Simulation summary

PBEsol run on wurtzite GaN co-doped with Mg (16.7% of cation sites) and Hf (16.7% of cation sites), film orientation (0001), 0% biaxial strain, single quasi-random Ga₃₂Mg₈Hf₈N₄₈ supercell, mono-domain (remark: not checked against measurements) finished: 33 component of the piezoelectric stress tensor e = 1.60 C m⁻², 31 component of the piezoelectric stress tensor e = -0.50 C m⁻², 15 component of the piezoelectric stress tensor e = -0.27 C m⁻², piezoelectric modulus e31,f of a laterally clamped film = -1.23 C m⁻²
r2SCAN molecular dynamics run on initially clean MgO(100) in which O is replaced by 2 F, 2.8 per square nanometre, recoil ejection of MgF from the surface, kick along the outward normal to the group MgF as a whole with ligands that it shared with its neighbours, which has 3 Mg-F and 1 F-Mg bonds to the surface and whose Mg is outermost, 1.41 nm² cell at 0 K, one trajectory after a recoil of 15.66 eV finished: Ek of MgF normal to the surface (t = 55.77 fs) = 4.20 eV, Ek of MgF normal to the surface (t = 68.11 fs) = 2.98 eV, Ek of MgF normal to the surface (t = 83.94 fs) = 2.00 eV, Ek of MgF normal to the surface (t = 100.04 fs) = 1.58 eV
r2SCAN ΔSCF on r2SCAN+rVV10 geometries run on Ru(0001) slab with an ordered (2×2) overlayer of O adatoms in threefold hcp positions (¼ monolayer), Si atom (bonded to 4 I, and to O of the surface) of intact adsorbed SiI4, surface coverage 0.99 nm⁻² (remark: its lab check passed, but had no case like this; at best metastable, as a reacted form is lower) finished: Si 2p3/2 BE (vs. EF, one-point calibration to experiment) = 101.32 eV
r2SCAN-D4/SMD//B3LYP-D4 run on aqueous Si-O scission with HF₂⁻ as the etching species (SiF₃-OSi(OH)₃ cluster for SiO₂), 6 additional explicit H₂O, etchant at 1 mol L⁻¹, alternative pathway (associative) rather than the lowest found (remark: this method missed its lab check; rough, as a constrained structure stands in for a saddle) finished: ΔG‡ at 25 °C (maximum rise in G from the reactants or any prior minimum) = 37.0 kJ mol⁻¹
rev-vdW-DF2 run on CHCHCHCHCH adsorbed on Ir(100) (remark: some starts fell apart, so it may be short-lived) finished: q_Bader(ads) = -0.47 e, ΔΦ (after minus before adsorption) at one adsorbate per 1.19 nm² = -0.78 eV, upper end of the adsorbate's harmonic vibrational spectrum = 3008 cm^-1
r2SCAN ΔSCF run on slab of orthorhombic Hf₀.₅Zr₀.₅O₂ between the (001) faces of two tungsten electrodes, O atom (bonded to 2 Zr at 2.13 to 2.31 Å and 2 Hf at 2.17 to 2.30 Å; 3.5 Å from the defect's centre; 4.1 Å into the orthorhombic Hf0.5Zr0.5O2 from the electrode's outer plane that the polarization points away from) at interstitial H (1.5 Å into the orthorhombic Hf0.5Zr0.5O2 from the electrode's outer plane that the polarization points away from) in a stack (remark: atoms' shifts narrowly missed their lab check; one small model of the interface; the oxide's binding energies are probably too high) finished: Fermi-level-referenced O 1s binding energy (calibrated with one measured line) = 531.03 eV
r²SCAN run on SiC (space group P63mc), As on Si's site at the C core of the Frank partial of vacancy type, 4H polytype, Burgers vector 1/4[0001], line along ⟨11-20⟩, fault plane (0001), lowest core structure found, one defect per 12.3 Å of line finished: dNN(As) at the dislocation core, q = +1 = 1.91 Å, net atomic charge of As at the dislocation core from Löwdin population analysis, charge state +1 = 0.90 e, separation between the most favourable binding site and the centre of the dislocation core in charge state +1 = 2.6 Å, ΔV/V (Voronoi) of its most favorable site in the clean core (q = +1) = 10.4 %
PBEsol ΔSCF on r2SCAN+rVV10 geometries run on bare Si₀.₅Ge₀.₅(100) slab with surface dimers buckled in a p(2 × 2) pattern, C atom (in C8H13Pt; bonded to H and 2 C, and to Si of the surface) of reacted Pt(MeCp)Me3 (split into C8H13Pt (on Ge and Si) and CH3 (on Si)), surface coverage 0.82 nm⁻² (remark: its lab check passed, but had no case like this; one random arrangement of the alloy; other products may be lower) finished: C 1s binding energy (referenced to the vacuum level of the adsorbate-free surface, calibrated to one measured line) = 289.42 eV